First-principles data

trigonal PuBaRbCl$_6$ (P-31c) / hybrid DFT (HSE06) / calculated electronic band gap: 3.70 eV
cubic NiK$_2$F$_6$ (Fm-3m) / r2SCAN+U shifted to the HSE06 gap / RI (long-wavelength limit): 1.60 / high-frequency dielectric constant: 2.56 / RI at 589 nm: 1.63 / V$_d$: 24 / direct optical absorption onset E$_{onset}$ at 1 μm⁻¹: 4.85 eV / calculated absorption onset energy minus bandgap: 0.26 eV